First-principles data

Within r2SCAN+U shifted to the HSE06 gap, YbMnF7 (P21, #4) is found to have a refractive index at long wavelengths of 1.57, an electronic permittivity of 2.45, a refractive index at 589 nm of 1.58, a birefringence at long wavelengths of 0.026, a birefringence at 589 nm of 0.027 and a Abbe number of 58.
CsCdI3 (cesium cadmium triiodide) (C2/m, #12) was studied in r2SCAN+rVV10, where its mean Bader charge (Cs) equals 0.84 e, its mean Bader charge (Cd) equals 0.81 e and its mean Bader charge (I) equals -0.55 e.
Within r2SCAN+rVV10, TiVSe4 (C2/m, #12) is found to have a field gradient Vzz (Ti) of -3.07 ×10²¹ V/m², a field gradient's asymmetry (Ti) of 0.50, a quadrupole coupling size (Ti) of 18.4 MHz, a highest NQR line (Ti) of 3.83 MHz, a field gradient Vzz (V) of 3.05 ×10²¹ V/m² and a field gradient's asymmetry (V) of 0.39.
SrCa2VF8 (P2/m, #10) was studied in r2SCAN+U, where its mean spins with what they induce (V) equals 3 μB.